With DD-r2SCANH, we obtain for Ag2SiS3 (space group Cmc21) an optical transition energy (median) of 7.148 eV.
With MEAM (force field), we obtain for the Ti3Co2 (110) surface (space group P4/mmm) (8.3 Å thick) an E_surf of 2.6 J/m2.
Calculations on a substitutional sodium impurity at the zirconium site (Na_{Zr}) (site 1 of 3) in HfZr3Sn2N2 (space group P3m1) (1 in every 12 substituted) with r2SCAN yield a N(E) within ~0.4 eV of EF of 0.426 states/eV per atom.
With PET-OMat-S (machine-learned potential), we obtain for a substitutional sulfur impurity at the phosphorus site (S_{P}) (site 1 of 3) in W2P3 (space group C2/m) (1 in every 18 substituted) a substitution energy E_sub of -0.2 eV.
Calculations on SrAu2SnSe4 (space group I222) with r2SCAN (remark: without LO-TO splitting) yield an ω_max(Γ) of 233 1/cm.
Calculations on Hf4Ti3C3N4 (space group R3m) with PBEsol+DMFT yield a largest long-lived d-shell local moment in the paramagnetic state of 0.162 Bohr magnetons and a maximum short-time (τ = 0) d-shell moment of 1.494 Bohr magnetons.
Calculations on rhombohedral perovskite LaNiO3 with r2SCAN yield a N(E) within ~0.4 eV of EF of 0.120 states/eV per atom, a DOS spin polarization near EF of 89.58 % and a maximum atom-resolved spin moment of 0.996 Bohr magnetons.
With HSE06, we obtain for a neutral B vacancy in CaRuB (space group P4/nmm) (24-atom cell, from the pure elements) (remark: doubtful: it includes the strain energy of another functional's geometry) a formation energy of 3.1 eV.
Calculations on a (001) slab of TiMoAl4 (~12 Å thick ({001} of the parent tetragonal lattice), outermost Ti replaced by Ni) with r2SCAN yield a work function of 4.2 eV.
Calculations on neutral antisite zirconium on the hafnium sublattice (Zr_{Hf}) in HfZrSSe3 (space group P-3m1) (48-atom host supercell, chemical potentials taken from the elemental phases) with optB88-vdW (remark: doubtful: it includes the strain energy of another functional's geometry) yield a formation energy of 0.1 eV.
With BEEF-vdW, we obtain for the Ti2Ir3Sn2 (11-20) surface (space group R3m) (4.4 Å thick) a N(E) within ~0.2 eV of EF of 0.870 states/eV per atom.
Calculations on HfTiN2 (space group P-3m1) with r2SCAN yield a unit cell dimension a of 3.105 Å and a lattice parameter c of 15.15 Å.
With LDA, we obtain for the MgY2Ga2 (100) surface (space group P4/mbm) (3.7 Å thick) (remark: doubtful: it includes the strain energy of another functional's geometry) an E_surf of 1.4 J/m2.
With HSE06, we obtain for a substitutional silver impurity at the nickel site (Ag_{Ni}) in Cu3Au-type Ni3Sn (1 in every 24 substituted) a N(E) within ~0.4 eV of EF of 0.315 states/eV per atom.
With r2SCAN+SOC, we obtain for a substitutional nitrogen impurity at the carbon site (N_{C}) (site 6 of 7) in Hf3Ta4C7 (space group Cm) (1 in every 21 substituted) (remark: doubtful: it includes the strain energy of another functional's geometry) a substitution energy E_sub of -1.3 eV.
Calculations on the WNiSi (001) surface (space group Pnma) (10.4 Å thick) with r2SCAN+rVV10 (remark: doubtful: it includes the strain energy of another functional's geometry) yield an E_surf of 3.1 J/m2.
With PBEsol, we obtain for PtCo2Ir2Al5 (space group Cm) (remark: doubtful: the cells may differ in a second way, such as a distortion that only some of them made, so their differences needn't come from the stated change) a N(E) within ~0.4 eV of EF of 0.347 states/eV per atom.
Calculations on a substitutional gallium impurity at the aluminum site (Ga_{Al}) (site 1 of 3) in Ca2MgAu3Al4 (space group C222) (1 in every 12 substituted) with OFR2 (remark: doubtful: it includes the strain energy of another functional's geometry) yield a substitution energy E_sub of 0.2 eV.
With BEEF-vdW, we obtain for a substitutional nickel impurity at the silicon site (Ni_{Si}) in ScPd5Si (space group P4/mmm) (1 in every 4 substituted) a N(E) within ~0.4 eV of EF of 0.516 states/eV per atom, a DOS spin polarization near EF of -14.93 %, a total spin magnetic moment of the cell of 0.845 Bohr magnetons and a maximum atom-resolved spin moment of 0.599 Bohr magnetons.
With HSE06, we obtain for the Hf2Rh2In (100) surface (space group P4/mbm) (11.3 Å thick) (remark: doubtful) a N(E) within ~0.2 eV of EF of 0.376 states/eV per atom.
Experiment gives CuI (F-43m) an electron mass of 0.33 m_e (weighted average over directions). Calculations on CuI (copper(I) iodide) (space group P-3m1) with HSE06+D3 yield a conduction-band effective mass of 0.24 m_0.
Calculations on a neutral arsenic-site vacancy (V_{As}) (next to 4 Al) in InAl3P2As2 (space group Amm2) (32-atom supercell) with LAK yield a total spin magnetic moment of the cell of 1 Bohr magnetons and a maximum atom-resolved spin moment of 0.087 Bohr magnetons.
With HSEsol, we obtain for a nanosheet of AuCoF6 an E_vac − E_VBM of 10.2 eV.
With PBEsol, we obtain for a substitutional chromium impurity at the vanadium site (Cr_{V}) in A15 V3Au (1 in every 24 substituted) a unit cell dimension a of 4.804 Å, a mean distance between the dopant and its 14 nearest neighbours of 2.782 Å and a change in cell volume per atom of -0.266 %.
Calculations on the Tl2Cu2SnSe4 (110) surface (space group Fmm2) (4.0 Å thick) with HSE06 yield a calculated bandgap energy of 1.7 eV.
With PET-OMat-S (machine-learned potential), we obtain for a substitutional silver impurity at the palladium site (Ag_{Pd}) (9-fold site) in Pd3S (space group Cmcm) (1 in every 24 substituted) a substitution energy E_sub of 0.2 eV.
Calculations on a substitutional nickel impurity at the rhodium site (Ni_{Rh}) (13-fold site) in MoRh3Al2 (space group P4/mmm) (1 in every 12 substituted) with PBEsol yield a N(E) within ~0.4 eV of EF of 0.442 states/eV per atom.
With PBEsol, we obtain for a substitutional gallium impurity at the germanium site (Ga_{Ge}) in spinel magnesium orthogermanate (1 in every 8 substituted) a substitution energy E_sub of 2.0 eV.
Calculations on a substitutional nickel impurity at the platinum site (Ni_{Pt}) (9-fold site) in HfPtAl (space group P-62c) (1 in every 12 substituted) with PBEsol yield a N(E) within ~0.4 eV of EF of 0.411 states/eV per atom.
Calculations on the PbSn2Te3 (010) surface (space group Immm) (12.7 Å thick) with HISS+SOC (remark: doubtful: it includes the strain energy of another functional's geometry) yield an E_surf of 0.1 J/m2.
Calculations on Ti8Ru6CuAg (space group Fmm2) with r2SCAN yield a cell volume per atom of 15 Å³ per atom.
Calculations on Hf3ZrN2 (space group P-3m1) with SG4 yield a N(E) within ~0.4 eV of EF of 0.671 states/eV per atom.